Task: estimate the MACE-MPA-0 (machine-learned potential) result for SrSn6N8 (Imm2).
Answer: ΔHf 0.10 eV per atom

Task: estimate the DFT-PBE result for ordered Ga0.5Al0.5N (P4/mmm) (-2% [001] uniaxial strain).
Answer: volume per atom 9.1 Å³ per atom